First-principles data

wurtzite GaN, point defect Mn$_{Ga}$, charge 0, spin 2, about C3v symmetry, nucleus: Ga with 4 N at 1.94 to 1.95 Å, 4.5 Å from the atom with the most spin, mean of 3 alike; DD-PBE0 on HSE06 geometries (remark: the isotropic part lacks core polarization); ⁶⁹Ga isotropic hyperfine coupling 0.24 MHz; anisotropic part (A∥ − a$_{iso}$)/2 of the ⁶⁹Ga hyperfine interaction 0.20 MHz
monoclinic Ga$_{2}$O$_{3}$, point defect Na$_{Ga}$, charge -1, spin 1/2, on the Ga site with 6 O at a mean 2.00 Å, about C1 symmetry, nucleus: Ga with 6 O at 1.94 to 2.05 Å, 2.05 Å from the atom with the most spin; r²SCAN on HSE06 geometries (remark: the isotropic part lacks core polarization; in a test radical the isotropic part was over 25% off the all-electron value); ⁶⁹Ga isotropic hyperfine coupling -44.4 MHz; anisotropic part (A∥ − a$_{iso}$)/2 of the ⁶⁹Ga hyperfine interaction -0.56 MHz